Computed values

DFT (r2SCAN) run on Au on amorphous Al2O3 (remark: a learned potential made the glass; this method failed a lab check: effective work function on HfO₂) finished: effective work function = 5.199 eV
DFT (r2SCAN) run on HfY/amorphous ZrO₂ (remark: a learned potential made the glass; this method failed a lab check: effective work function on HfO₂) finished: effective work function = 3.639 eV
DFT (r2SCAN) run on largely disordered BeZn/amorphous HfO₂, interfacial oxygen 7 nm⁻² (remark: a learned potential made the glass; this method failed its lab check) finished: effective work function = 3.850 eV
DFT (r2SCAN) run on crystalline Zr₃VN₄/amorphous ZrO₂, interfacial oxygen 7 nm⁻² (remark: a learned potential made the glass; this method failed its lab check) finished: effective work function = 4.135 eV
DFT (r2SCAN) run on crystalline TaWN₂/amorphous HfO₂, interfacial oxygen 4.5 nm⁻² (remark: a learned potential made the glass; this method failed its lab check) finished: effective work function = 4.690 eV
DFT (r2SCAN) run on AlMg/amorphous ZrO₂ (remark: a learned potential made the glass; this method failed a lab check: effective work function on HfO₂) finished: effective work function = 3.579 eV
DFT (r2SCAN) run on crystalline Nb₃Ta/amorphous Al₂O₃, interfacial oxygen 4.5 nm⁻² (remark: a learned potential made the glass; this method failed its lab check) finished: effective work function = 4.017 eV
DFT (r2SCAN) run on largely disordered Cu₃Ba/amorphous Al₂O₃, interfacial oxygen 4.5 nm⁻² (remark: a learned potential made the glass; this method failed its lab check) finished: effective work function = 3.657 eV
DFT (r2SCAN) run on crystalline W₃TiN₄/amorphous HfSiO₄, interfacial oxygen 4.5 nm⁻² (remark: a learned potential made the glass; this method failed its lab check) finished: effective work function = 5.109 eV
DFT (r2SCAN) run on MoNi/amorphous SiO₂ (remark: a learned potential made the glass) finished: effective work function = 4.230 eV, work function of the parted electrode = 4.375 eV, unrelaxed work of separation = 1.048 J/m²
DFT (r2SCAN) run on Al₃Ta/amorphous Al₂O₃ (remark: a learned potential made the glass; this method failed a lab check: effective work function on HfO₂) finished: effective work function = 3.681 eV
DFT (r2SCAN) run on Bi/amorphous Al₂O₃ (remark: a learned potential made the glass; this method failed a lab check: effective work function on HfO₂) finished: effective work function = 4.315 eV
DFT (r2SCAN) run on crystalline Hf/amorphous ZrO₂, interfacial oxygen 7 nm⁻² (remark: a learned potential made the glass; this method failed its lab check) finished: effective work function = 3.388 eV
DFT (r2SCAN) run on crystalline AlTa/amorphous HfO₂, interfacial oxygen 7 nm⁻² (remark: a learned potential made the glass; this method failed its lab check) finished: effective work function = 3.763 eV
DFT (r2SCAN) run on crystalline TiVN2 on amorphous Al2O3 with 4.5 O/nm² between them (remark: a learned potential made the glass; this method failed its lab check) finished: effective work function = 5.502 eV
DFT (r2SCAN) run on Pd/amorphous HfO₂ (remark: a learned potential made the glass; this method failed a lab check: effective work function on HfO₂) finished: effective work function = 4.937 eV